| crystal | method | remark | result |
|---|---|---|---|
| Langmuir–Hinshelwood step cyclo[C(CHCH)CHCHCHCHCH](a) + O(a) → cyclo[C(CHC)CHCHCHCHCH](a) + OH(a) over Ru(0001) | harmonic transition-state theory on optB88-vdW//rev-vdW-DF2 | the same calculation in rev-vdW-DF2 missed its lab check on barriers | base-10 logarithm of the per-site forward rate constant in s⁻¹ at 200 °C and unit coverages -1.6; base-10 logarithm of the per-site forward rate constant in s⁻¹ at 300 °C and unit coverages 1.1; base-10 logarithm of the per-site forward rate constant in s⁻¹ at 400 °C and unit coverages 2.9; base-10 logarithm of the per-site reverse rate constant in s⁻¹ at 300 °C and unit coverages 4.9 |
| decomposition of surface-bound Al(CH3)2F to surface-bound Al(CH3)2 and fluorine adatom on Mo(321) | harmonic transition-state theory on optB88-vdW//rev-vdW-DF2 | the same calculation in rev-vdW-DF2 missed its lab check on barriers | log10 of the rate constant of the forward reaction in s⁻¹ at 200 °C 11.4; log10 of the rate constant of the forward reaction in s⁻¹ at 300 °C 11.8; log10 of the rate constant of the forward reaction in s⁻¹ at 400 °C 12.0; base-10 logarithm of the per-site reverse rate constant in s⁻¹ at 300 °C and unit coverages 8.2; log10 of the fraction of gas-phase collisions with the surface that lead to reaction at 300 °C 0.0 |
| splitting of an adsorbed B2 molecule into 2 B adatoms on Rh(211) | harmonic transition-state theory on RPBE//rev-vdW-DF2 | - | log10 of the rate constant of the forward reaction in s⁻¹ at 200 °C 9.4; log10 of the rate constant of the forward reaction in s⁻¹ at 300 °C 10.0; log10 of the rate constant of the forward reaction in s⁻¹ at 400 °C 10.5; base-10 logarithm of the per-site reverse rate constant in s⁻¹ at 300 °C and unit coverages 0.7 |